formula, space group, case, functional, remark, result, observed
BeAl₂S₄, I4̄, (100) facet, DFT-r2SCAN, -, surface energy σ 0.68 J m-2, -
CuGa3As2Se2, P-4m2, (001) surface, DFT-r2SCAN, may be polar, surface energy σ 1.04 J m-2, -
Li3AgS2, Ibam, -, Boltzmann equation in r2SCAN+rVV10, -, "proportion of κL due to wave-like phonon tunnelling at 300 K (Boltzmann equation, r2SCAN) 9.83 %; anisotropy factor κ_lat(max)/κ_lat(min) at T = 300 K from the BTE with the r2SCAN meta-GGA 1.62; 300 K lattice thermal conductivity (LTC) in the lowest-κ direction from r2SCAN Boltzmann transport calculations 2.17 W/(m·K); r2SCAN Boltzmann-equation mean phonon linewidth relative to frequency at 300 K 3.46 %; direction-averaged lattice thermal conductivity κL at 300 K from dispersion-corrected r2SCAN 2.76 W/(m·K)", -
Li₃VSe₄, P4̄3m, -, r2SCAN+rVV10, -, calculated density 2.86 g/cc; energy relative to competing phases 59 meV atom⁻¹; cohesive energy 3.64 eV atom⁻¹, -
antiperovskite Er₃TlC, Pm3̄m, -, DFT-r2SCAN, -, volume 22.6 Å³/atom, -
MgCd₂ZnSe₄, I4̄, -, DFT-HSE06, -, "κ_lat (a axis, 300 K, HSE06 BTE) 6.28 W/(m·K); κ_lat along the b axis at 300 K from the phonon Boltzmann equation in HSE06 6.28 W/(m·K); κL,c (300 K, BTE, HSE06) 5.65 W/(m·K); phonon mean free path at which the normalized cumulative κL reaches 0.5 (BTE with HSE06, T = 300 K) 163.4 nm; average isotopically pure lattice thermal conductivity at 300 K (BTE, HSE06) 6.21 W/(m·K); relative weight of the four-phonon channel in the scattering of phonons that carry heat, from HSE06-based Boltzmann transport at 300 K 15.8 %", -
Pb₃As₂, R3̄m, -, DFT-r2SCAN, -, calculated density 8.68 g/cc; energy relative to competing phases -25 meV atom⁻¹; cohesive energy 2.94 eV atom⁻¹; DOS at EF 0.15 per eV per atom, -
CuIn₅S₈, F4̄3m, -, DFT-r2SCAN, -, ΔEf -0.74 eV atom⁻¹, -
Pb₃(AsO₄)₂, P2₁/c, -, DFT-HSE06, -, ΔEf -1.31 eV atom⁻¹, formation enthalpy -1780.2 kJ/mol (298 K)
orthorhombic Sr2Si, Pnma, -, DFT-r2SCAN, -, calculated density 3.37 g/cc; energy relative to competing phases -35 meV atom⁻¹; cohesive energy 3.22 eV atom⁻¹, -
Ca₅VO₆, C2/m, "temperature: 300, mass of: V, mass: 157.0", "Boltzmann equation in r2SCAN, with V's mass set to 157", without scattering by spins, phonon thermal conductivity along the b axis at T = 300 K from r²SCAN Boltzmann transport calculations with the mass of one atomic species modified 10.86 W/(m·K); phonon thermal conductivity in the c direction at 300 K from the BTE with r2SCAN force constants and one element assigned a different mass 10.61 W/(m·K), -
Zr₃GeO, Cmcm, -, "a learned potential, harmonic, on a structure that the potential relaxed and DFT didn't", -, "MLIP-predicted lowest ω_opt(Γ) (< 0 if imaginary) 117 1/cm; MLIP highest zone-center phonon frequency without the non-analytical correction 464 1/cm; phonon ω_min over cell-doubling q (ML potential, < 0 if imaginary) 65 1/cm; frequency of the most unstable phonon mode with a machine-learned interatomic potential (negative, or 0 if all modes are stable) 0 1/cm; phonon ω_max (MLIP) 466 1/cm; average vibrational frequency calculated with a machine-learned force field 225 1/cm", -
NaC₁₀NF₁₄, P1̄, -, DFT-HSE06, -, calculated band gap 4.20 eV, -
Sn₃SbTe₂, Pnma, -, DFT-r2SCAN, -, ΔEf -0.15 eV atom⁻¹, -
Y₂HfO₅, Cmcm, (100) facet, DFT-r2SCAN, -, surface energy σ 0.97 J m-2, -
Sc₂CoGe₂, C2/m, (001) facet, DFT-r2SCAN, -, surface energy σ 1.38 J m-2, -